r2SCAN+rVV10 gives a substrate-free HfO₂ film 8 cation layers thick, cut parallel to the (011) plane of the monoclinic P21/c crystal (3 O_ads (peroxide)/37 Å² on each face) (remark: not checked against measurements) a cation interlayer relaxation Δd_7,8 vs. bulk (counted from the higher-E_vac surface) of -2.9 %.
r2SCAN+rVV10 gives a vacuum-separated Hf₀.₅Zr₀.₅O₂ (001) slab containing 8 cation planes and constructed from the non-centrosymmetric orthorhombic structure (space group Pca2_1) (polar axis along c, alternating Hf/Zr layers, substitution of 2 F for one O, 2 per face per 26 Å² cell, face polarity labels taken from the as-cut slab) (remark: not checked against measurements; the film left that phase as it relaxed, and what it became depends on the search) a percentage change from bulk in the separation of cation layers 7 and 8 (labelled from the positively polarised face) of 11.5 %.
r2SCAN+rVV10 predicts that a vacuum-separated ZrO₂ (101) slab containing 8 cation planes and constructed from the non-centrosymmetric orthorhombic structure (space group Pca2_1) (polar axis ∥ c, biaxial strain ε = -1.5%, uncapped, P+ and P− faces as in the as-cut film) (remark: this method missed its lab check; the film left that phase as it relaxed, and what it became depends on the search) has a percentage change from bulk in the separation of cation layers 7 and 8 (labelled from the positively polarised face) of -14.8 %.